Computed values

A C atom (in C2H5S; bonded to 3 H and C) of reacted EtSH (split into C2H5S (on Ga) and H (on O)) on clean β-Ga₂O₃(010) surface (coverage 0.73 per nm²) was studied in r²SCAN ΔSCF on r²SCAN+rVV10 geometries (remark: its lab check passed, but had no case like this; the surface is metastable, as it has a lower form; other products may be lower), where its core-level C 1s binding energy (from the vacuum level of the adsorbate-free surface, calibrated to one measured line) equals 290.67 eV. gaseous RuHF3⁻ (quartet, anion of: trifluorohydridoruthenium) was studied in ωB97X-D3(BJ), where its zero-point energy equals 0.329 eV, its lowest harmonic wavenumber equals 152 cm-1 and its highest harmonic wavenumber equals 1948 cm-1. TiO₂ in its rutile form ((111) film strained 50% of the way to the lattice of SnO2, space group Cc) was studied in r²SCAN+rVV10 (remark: not checked against measurements), where its mean bond length of Ti equals 1.959 Å, its shortest bond of Ti equals 1.871 Å, its effective coordination number of Ti equals 5.7, its largest displacement of Ti from its ideal site equals 0.13 Å and its largest displacement of O from its ideal site equals 0.03 Å. Within PBE0-D3(BJ)//ωB97X-D3(BJ), the gas-phase ion-pair formation e⁻ + TaCl4I → TaCl3I⁺ + Cl⁻ + e⁻ (remark: not checked against measurements) is found to have a thermochemical threshold energy at 0 K of 7.05 eV. Within HSE06 (partly with r²SCAN force constants) + T-matrix and Boltzmann transport, substitutional Au on the Ga site (Au_Ga) in wurtzite GaN (charge +1, 3 unpaired electrons, no free-carrier scattering, 1e20 defects/cm³) (remark: the same calculation in r2SCAN missed its lab check on dopants that give free carriers; the defect's scattering is probably a little low; leaves out scattering by the defect's spin or reorientation; from a small supercell, whose images affect the defect strongly) is found to have a mean phonon-defect scattering rate from the force-constant change alone (1 THz) of 0.039 ns⁻¹, a mean phonon-defect scattering rate from the force-constant change alone (1.5 THz) of 0.23 ns⁻¹, a mean phonon-defect scattering rate from the force-constant change alone (2 THz) of 0.94 ns⁻¹, a mean phonon-defect scattering rate from the force-constant change alone (3 THz) of 13 ns⁻¹, a mean phonon-defect scattering rate from the force-constant change alone (4 THz) of 97 ns⁻¹ and a mean phonon-defect scattering rate from the force-constant change alone (6 THz) of 49 ns⁻¹. The band of the symmetric Si-H stretch of SiH3 bonded to Ge (one mode per cell) at the reacting site after the step SiH3Cl(g) → SiH3* + Cl* (at neighbouring atoms of two dimers in one row (bare Ge and bare Ge)) on Si(001)-(2×1) surface terminated with hydrogen except at the reaction site (2.4 nm² cell) was studied in r²SCAN+rVV10 (remark: the product may have lower forms), where its harmonic wavenumber equals 2207 cm-1, its anharmonic wavenumber (Morse estimate) equals 2130 cm-1 and its harmonic wavenumber with D in place of H equals 1571 cm-1. Within HSE, a complex of substitutional Li on the Zn site and an O vacancy defect (Li_Zn–v_O) in InGaZnO₄ (indium gallium zinc oxide) (P2/m) (with its cations ordered, on the O site with 3 In + 1 Zn neighbours at a mean 2.12 Å, net spin 0 μB at charge +1 and 1 μB at charge 0, in a metastable form at charge +1) (remark: one charge is never the lowest (negative U); such energies were too low in their lab check) is found to have a vertical photoionization energy (electron release from charge 0) of 1.15 eV and a vertical emission energy if radiative (hole capture at charge 0) of 1.87 eV. Ru(PF₃)₄ on N-precovered Ru(0001) (3.8 N/nm²) (1.59 nm² cell) was studied in rev-vdW-DF2 (remark: an adsorbed state may be short-lived), where its shortest bond from adsorbate Ru to surface Ru equals 2.67 Å, its shortest bond from adsorbate P to surface Ru equals 2.39 Å, its shortest bond from adsorbate F to surface Ru equals 2.37 Å, its longest Ru-P bond length within the adsorbate equals 2.40 Å and its longest F-P bond length within the adsorbate equals 1.67 Å. A Zn atom (bonded to 4 O; 2.59 Å from the defect) at interstitial H (charge +1; as a hydroxyl; nearest metals Ga at 2.4 Å, Zn at 2.4 Å, Zn at 2.6 Å, Ga at 3.2 Å and Zn at 3.4 Å) in a-InGaZnO (In:Ga:Zn = 1:3:6) was studied in HSE06 on r²SCAN geometries (remark: such values missed their lab check; a learned potential made the glass; the sign means little, as η is near 1), where its quadrupole coupling C_Q of ⁶⁷Zn equals 33.8 MHz. gaseous AlMe(NHMe) (name: methyl(methylamido)aluminium) was studied in r²SCAN-D4//ωB97X-D3(BJ) (remark: not checked against measurements), where its vertical ionization energy equals 7.28 eV, its adiabatic ionization energy equals 6.45 eV, its vertical electron affinity equals 0.47 eV, its adiabatic electron affinity equals 0.82 eV and its anion vertical detachment energy equals 1.05 eV. Within HSE, a complex of a Si vacancy defect and an interstitial H atom (v_Si–Hᵢ) in beta-SiC (3C polytype, charge -1, spin 1, about C3v symmetry, nucleus: Si with 4 C at 1.83 to 1.91 Å, 1.83 Å from the atom with the most spin, mean of 3 alike) (remark: the isotropic part lacks core polarization) is found to have an isotropic ²⁹Si hyperfine coupling a of 12.9 MHz and an axial ²⁹Si hyperfine coupling b (A∥ = a + 2b) of 0.10 MHz. Within r²SCAN+rVV10, a parallel bilayer of SnS2 on GaSe in AbbA AbC stacking (sites lettered from the bottom, anions in capitals, strained to a common lattice) (remark: not checked against measurements) is found to have an energy relative to AbbA BcA stacking of 71.91 meV per unit cell, an interlayer spacing between the facing atomic planes of 3.865 Å and an electrostatic potential step (vacuum above minus below) of -14.8 mV. Within B3LYP-D4/C-PCM with 12 explicit outer waters, aqueous [Cu(C6H4N3)(H2O)] (linear, singlet, ligand bound by 1 ring N; ligand, in any protonation state: benzotriazole) is found to have a mean bond length from Cu to the ligand's ring N of 1.877 Å, a mean bond length from Cu to water of 1.909 Å, a number of hydrogen bonds donated to the outer waters of 2 and a number of hydrogen bonds accepted from the outer waters of 3. Cl substituting for Ru at the coincidence interface of RuAl(110) with Ti-terminated TiN(111) (most stable site, one solute atom per 1.64 nm², matched at 13:21 surface cells, rotated by 11.3°, TiN strained by 1.7% and -1.2%) was studied in r²SCAN (remark: an idealized interface, with no sites tried inside the TiN), where its Voronoi volume of the Cl solute equals 15.7 Å³. OH⁻ attack on Ge(SiH₃)(OH)₂–H (molecular model of SiGe) in water with rupture of the Ge–H bond (3 further explicit waters, etchant at 1 mol/L, associative path) was studied in LC-ωPBE-D3(BJ)/SMD//B3LYP-D4 (remark: this method missed its lab check), where its Gibbs energy of the reactant complex relative to the separated reactants (25 °C) equals 20.4 kJ/mol, its Gibbs energy of the first transition state relative to the separated reactants (Ge-O forms and H transfer, 25 °C) equals 33.7 kJ/mol, its Gibbs energy of the first intermediate relative to the separated reactants (adduct, 25 °C) equals 31.8 kJ/mol, its Gibbs energy of the second transition state relative to the separated reactants (Ge-H breaks, 25 °C) equals 96.1 kJ/mol, its Gibbs energy of the second intermediate relative to the separated reactants (with the bond broken and a new group on the center, 25 °C) equals 89.5 kJ/mol and its Gibbs energy of the third transition state relative to the separated reactants (H transfer, 25 °C) equals 94.1 kJ/mol. Randomly distributed O interstitials in TiSi₂ (titanium silicide) (Fddd) (6.2 per 100 lattice sites) was studied in GGA-PBEsol (remark: the interstitials may not be on their most stable site), where its density of states at the Fermi level equals 0.33 states/(eV atom). a freestanding (001)-oriented antipolar Pbca ZrO₂ thin film with a thickness of 2 cation layers (indexed on a 10.1 × 5.3 × 5.1 Å cell, bare) was studied in r²SCAN+rVV10 (remark: not checked against measurements; the film left that phase as it relaxed, and what it became depends on the search), where its spacing between cation layers 1 and 2 (counted from the surface, mean of both faces) equals 2.757 Å. polar orthorhombic (Pca21) HfO2 ((011) film at -3% biaxial strain) was studied in r²SCAN+rVV10 (remark: not checked against measurements), where its mean static permittivity (at fixed strain) equals 19.9, its static permittivity normal to the film (at fixed strain) equals 21.8, its mean optical permittivity equals 4.76, its static permittivity along the long axis a (at fixed strain) equals 17.0, its static permittivity along b (at fixed strain) equals 21.8 and its static permittivity along the polar axis c (at fixed strain) equals 20.9. the reaction Rh(CH2CHCH2)3* → Rh(CH2CHCH2)2(CH2CHCH)* + H* on Rh(111) precovered with 3.8 NH per nm² (1.57 nm² cell) was studied in r²SCAN+rVV10//rev-vdW-DF2 (remark: the same calculation in rev-vdW-DF2 missed its lab check on clean surfaces' barriers; the slab's lower magnetic state isn't used), where its activation barrier from the adsorbed reactant equals 0.82 eV. Sb_6 on TiN(111) whose next N layer is fully replaced by NH (lowest heaped or upright form) was studied in r²SCAN+rVV10 (remark: an idealized termination), where its shortest Sb-Sb distance within the cluster equals 2.84 Å, its shortest distance to a surface H atom equals 2.87 Å, its net Bader charge on the cluster equals -0.26 e, its net Hirshfeld spin moment on the cluster equals 0.6 μB and its adhesion energy against the free cluster frozen in this shape (positive if bound) equals 1.17 eV. Within r²SCAN+rVV10, tetragonal P42/nmc ZrO₂ with Ba and Mo substituting 6.25% and 6.25% of the cations, respectively (stress-free, one quasi-random Zr28Ba2Mo2O64 cell) (remark: the tetragonal cell is distorted, and is tetragonal only on average) is found to have an effective coordination number of Ba of 7.9, a mean bond length of Ba of 2.555 Å, an effective coordination number of Zr of 6.5, a mean bond length of Zr of 2.147 Å, an effective coordination number of Mo of 4.1 and a mean bond length of Mo of 1.807 Å. Hydrogen interstitial at an intrinsic-type stacking fault with (111) fault plane in AlAs (aluminum arsenide) (F4̄3m) (charge +1) was studied in r²SCAN (remark: not checked against measurements), where its segregation energy (on the lowest site in the fault, negative if bound, from the side of the polar fault on which the guest's energy is lower) equals -0.040 eV. C14 Laves phase CsNa₂ (r2SCAN structure) was studied in HSE06 + Boltzmann transport with a constant mean free path (remark: the same calculation in r2SCAN missed its lab check), where its apparent carrier density from the size of the mean Hall coefficient at 295 K equals 0.857 ×10²² cm⁻³ and its Hall mobility at 295 K per nm of mean free path equals 2.03 cm²/(V s). Within HSE, an O vacancy with added H near the interface of amorphous Al2O3 on bixbyite In2O3(001) (5.2 Å into the amorphous Al2O3 from interface 1) (remark: one site in one model; the defect moves or rebonds away from this site; the passivant doesn't stay bonded at the defect; includes a wider rearrangement of the stack; not checked against measurements) is found to have a binding energy (positive if bound) relative to interstitial H 4.9 Å into the amorphous Al2O3 (Fermi level at the CBM of bixbyite In2O3) of 3.01 eV. near-interfacial V_O in a stack of nitrided SiO₂ on the polar basal planes of 4H-SiC (3.9 Å into the amorphous SiO2 from interface 1, the Si face, (0001), of 4H-SiC against nitrided SiO2, at a site bonded to 2 Si) was studied in TASK (remark: one site in one model; one charge is only metastable; the same calculation in HSE06 missed its lab check), where its transition level above valence band of 4H-SiC (+1/0) equals -0.70 eV and its transition level above valence band of 4H-SiC (0/-1) equals 3.45 eV. InAs (F-43m) with 6.25% of the In atoms replaced by Ga (1.1×10²¹ cm⁻³) (periodic array of neutral dopants, at the undoped r2SCAN+rVV10 lattice, no spin-orbit coupling) was studied in TASK on r²SCAN geometries (remark: not checked against measurements), where its shift of the valence band edge on doping (aligned at the host's cores) equals -0.014 eV, its spectral weight kept by the valence band edge equals 99 %, its share of the valence band edge on Ga equals 1.1 %, its shift of the conduction band edge on doping (aligned at the host's cores) equals -0.068 eV, its spectral weight kept by the conduction band edge equals 99 % and its share of the conduction band edge on Ga equals 4.6 %. A C atom (in C3H10N, which has no bond to the surface; bonded to 3 H and N) of reacted HNEtMe (turned into C3H10N (with H from the slab, with no bond to the surface)) on OH-terminated amorphous SiO₂ (4.1 OH nm⁻²) (coverage 0.69 per nm²) was studied in PBEsol ΔSCF on r²SCAN+rVV10 geometries (remark: its lab check passed, but had no case like this; one small patch, and a learned potential made the glass; the surface is metastable, as it has a lower form; other products may be lower), where its core-level C 1s binding energy (from the vacuum level of the adsorbate-free surface, calibrated to one measured line) equals 292.33 eV. the gas-phase dissociative ionization e⁻ + toluene → CH2Ph⁺ + H + 2 e⁻ was studied in r²SCAN-D4//ωB97X-D3(BJ), where its thermochemical threshold energy at 0 K equals 10.93 eV. the surface reaction MoO₃_ads → MoO₂_ads + O_ads on single-crystal Mo(110) was studied in optB88-vdW//rev-vdW-DF2 (remark: this method puts whole depositions too far uphill), where its reaction energy (each species adsorbed separately) equals -0.78 eV. Within DD-PBE0, interstitial H in amorphous In-Ga oxide (In:Ga = 1:2) (remark: a learned potential made the glass; not checked against measurements) is found to have a standard deviation over samples of the transition level (+1/-1, between each charge's most stable site, counting only the hydride at -1) of 0.09 eV and a standard deviation over samples of the transition level (+1/-1, between each charge's most stable site) of 0.11 eV. the reaction MoO2Cl2(g) + 5 SiH2I2(g) → MoSi2(s) + SiCl2(g) + 2 SiO(g) + 5 H2(g) + 5 I2(g) was studied in RPBE//rev-vdW-DF2 (remark: this method missed its lab check, putting depositions too far uphill), where its electronic reaction energy equals 8.47 eV, its reaction free energy with each gas at 1 bar (200 °C) equals 4.33 eV, its reaction free energy with each gas at 1 bar (300 °C) equals 3.55 eV and its reaction free energy with each gas at 1 bar (400 °C) equals 2.76 eV. Within ωB97M-V//ωB97X-D3(BJ), the Br⁻ + ReBr₂⁺ ion-pair channel of gas-phase ReBr₃ under electron impact (remark: not checked against measurements) is found to have a thermochemical threshold energy at 0 K of 8.16 eV.